DFT results

In4GaAsSb4 in I-4m2 by SevenNet-l3i5 (machine-learned potential) → G_H 14.66 GPa, VRH Young's modulus 38.82 GPa, elastic constant C11 59.61 GPa, elastic constant C12 22.47 GPa, elastic constant C13 29.08 GPa, elastic constant C33 51.35 GPa